[PBEsol+U] CaNi2P2O8 (space group R-3, rhombohedral): highest spin magnetic moment among all atomic sites = 1.724 μ_B
[PBEsol] (110) Pb4GeTe5 surface (space group I4, tetragonal), 21.3-Å-thick slab: E_vac − E_CBM = 3.6 eV
[r2SCAN] HfTiZnGa (space group I-4m2), neutral Hf vacancy, 32-atom cell, from the pure elements: energy of formation = 1.7 eV
[r2SCAN] (001) Tl2HgSiTe4 surface (space group I-42m, tetragonal), 7.0-Å-thick slab (remark: doubtful: it includes the strain energy of another functional's geometry): surface energy γ = 0.6 J m⁻²
[PET-OMat-S (machine-learned potential)] Mg4BC (space group P3m1): Voigt–Reuss–Hill shear modulus = 41.28 GPa, polycrystalline Young's modulus (Hill) = 103.4 GPa, highest Gamma-point phonon wavenumber of the calculated cell = 839.8 cm⁻¹, Poisson's ratio (Voigt–Reuss–Hill average) = 0.252, polycrystalline longitudinal sound velocity = 7.475 km s⁻¹, v_t (polycrystal) = 4.302 km s⁻¹
[AM05] Pt7PdGe2Si6 (space group Pm), neutral Pt interstitial, 32-atom cell: average DOS within approximately ±0.4 eV of the Fermi level = 0.254 states/eV per atom
[PBEsol] (111) VRu3 surface (space group Pm-3m, cubic), 10.8-Å-thick slab: electron work function = 4.9 eV
[HSE06] Al6C3N2 (space group R-3m, rhombohedral), Sn_Al (next to 1 C and 3 N), sublattice concentration 1/24 (remark: doubtful): total magnetic moment per cell = 0.500 μ_B, highest spin magnetic moment among all atomic sites = 0.016 μ_B
[PET-MAD-S 1.6 (machine-learned potential)] La3AlGa3 (space group Imm2): atomic volume = 26 Å³ per atom
[PBEsol] thortveitite-type indium disilicate, As_O (site 3 of 3), sublattice concentration 1/28: total magnetic moment per cell = 1 μ_B, highest spin magnetic moment among all atomic sites = 0.299 μ_B
[rMS-RPBEl] Ta2Ag (space group P-1, triclinic): average DOS within approximately ±0.4 eV of the Fermi level = 0.792 states/eV per atom
[PBEsol] tantalum monoboride (space group Cmcm, orthorhombic), Nb_Ta, sublattice concentration 1/14: substitution energy = 0.0 eV
[SOGGA11-X] KAlSiO4 (space group I-4, tetragonal), neutral Si_i, simulation box of 28 atoms (remark: doubtful): calculated maximum bandgap in the neighbourhood of the Fermi energy = 3.874 eV
[r2SCAN] Sc4RuAg (space group P4/mmm, tetragonal), neutral V_Sc (next to 4 Ag and 9 Sc), simulation box of 24 atoms: average DOS within approximately ±0.4 eV of the Fermi level = 0.888 states/eV per atom
[PET-OMAD-S (machine-learned potential)] ordered W0.5Mo0.5GeSi (space group P4/mmm, tetragonal): Voigt–Reuss–Hill shear modulus = 147.3 GPa, polycrystalline Young's modulus (Hill) = 352.3 GPa, elastic constant C11 = 350.5 GPa, elastic constant C12 = 113.8 GPa, elastic constant C13 = 94.08 GPa, elastic constant C33 = 436.4 GPa
[r2SCAN] Cu2BSe3 (space group Cmc21), (100) surface, 5.5 Å film: average DOS within approximately ±0.2 eV of the Fermi level = 0.692 states/eV per atom
[PBEsol] Sr2CaNi9 (space group R3m): average DOS within approximately ±0.4 eV of the Fermi level = 1.142 states/eV per atom, degree of spin polarisation around E_F = -27.79 %, highest spin magnetic moment among all atomic sites = 0.351 μ_B, mixing energy relative to CaNi3 and SrNi3 in the R-3m structure = 2.774 meV per atom
[HSE06] LaAuS2 (space group R-3m) (remark: doubtful: two programs disagree under PBEsol): smallest interatomic separation = 2.285 Å
[LDA] Ca6Si2NF (space group Fm-3m): Poisson's ratio (Voigt–Reuss–Hill average) = 0.181, polycrystalline longitudinal sound velocity = 6.838 km s⁻¹, v_t (polycrystal) = 4.267 km s⁻¹, θ_D from elastic constants = 514.1 K, median photon energy of the optical transitions = 1.804 eV
[r2SCAN] Cu2ZnSnO4 (space group C2/m), Al substituting for Zn, 1 in 4: substitution energy = -2.6 eV
[optB88-vdW] Sr2Zn6Sn3 (space group P31m, trigonal), neutral Sr_Sn, simulation box of 33 atoms: average DOS within approximately ±0.4 eV of the Fermi level = 0.292 states/eV per atom
[PBEsol+DMFT] NbIr, slab cut parallel to the (101) plane, approx. thickness 9 Å, V instead of the outermost Nb: long-time d-shell moment in the paramagnet (maximum over sites) = 0.864 μ_B, max. d-shell μ_inst = 2.105 μ_B, m*/m_band = 1.469
[PBEsol] ordered Cd0.6Hg0.4Se0.4S0.6 (space group Imm2, orthorhombic): mixing energy relative to Cd3Hg2Se5 and Cd3Hg2S5 in the Imm2 structure = 8.203 meV per atom
[PBEsol] TaVB3 (space group Cmcm): atomic volume = 9 Å³ per atom